{"compound": "InIrMg₂O₆", "space_group": "R3, #146", "system": "neutral Mg vacancy defect (Vac_{Mg}) (site 2 of 2), 40-atom cell", "method": "TASK", "remark": "not the ground state", "total spin magnetic moment of the cell [μB]": 10, "highest spin moment of any atom [μB]": 1.591}
{"compound": "BaO₈Cl₂", "space_group": "Fddd, #70", "system": "neutral Ba vacancy defect (Vac_{Ba}), 44-atom cell", "method": "MVS", "total spin magnetic moment of the cell [μB]": 2, "highest spin moment of any atom [μB]": 0.127}